Calculated properties

Ti3VRu4 (space group Im-3m) by r²SCAN-L (remark: doubtful: it includes the strain energy of another functional's geometry) => VRu–TiRu mixing energy (Pm-3m endmembers as reference) 3.709 meV/atom